| Compound | Case | Functional | Remark | log10 of the forward rate constant in s⁻¹ at 200 °C | log10 of the forward rate constant in s⁻¹ at 300 °C | log10 of the forward rate constant in s⁻¹ at 400 °C | log10 of the reverse rate coefficient in s⁻¹ per surface site at 300 °C, for unit coverages of the reacting species |
|---|---|---|---|---|---|---|---|
| reaction RuO(dmpd)* → Ru(dmpd)* + O* on Ru(0001) | dmpd: 2,4-dimethylpentadienyl | harmonic transition-state theory on RPBE//rev-vdW-DF2 | the barrier may be far too high, as the path may not begin at the reactant's lowest pose | 11.3 | 11.5 | 11.7 | 7.5 |
| scission of surface-bound CCCHCHCC into surface-bound CHCHCC and C2 on Mo(321) | - | harmonic transition-state theory on RPBE//rev-vdW-DF2 | - | 1.8 | 3.8 | 5.2 | 0.3 |